Calculated properties

Formula, Symmetry, System, Functional, Atomic volume [Å3/atom]
cubic ZrTiTa12W2, Fm-3, uniaxially strained by +1% along [110], DFT-PBEsol, 17.9
trigonal Sn3Pt2Se10, P-3m1, -2% (0001) biaxial strain, rev-vdW-DF2, 23.5
In4Ga2Se5S, P3m1, -, r2SCAN+D3(BJ), 27.3
rhombohedral BaSrF2, R-3m, -, DFT-PBEsol, 27.4
rhombohedral TiV3C3, R3m, +3% (0001) biaxial strain, GFN1-xTB (tight binding), 9.7
tetragonal CaTiPb2O6, P4mm, -, LDA+U, 13.4
monoclinic W2O5, C2/c, -, DFT-r2SCAN, 11.7
orthorhombic Cu2MnI4, Fmm2, -, DFT-PBEsol, 30.5
orthorhombic In2Se, Pnnm, -, DFT-PBEsol, 27.4
PbSrBiSbO6, F-43m, -, DFT-PBEsol, 15.2
tetragonal AgSO4, I-4, -, DFT-PBEsol, 13.8
TiCoNi4Al8, P2/m, -, DFT-r2SCAN, 13.6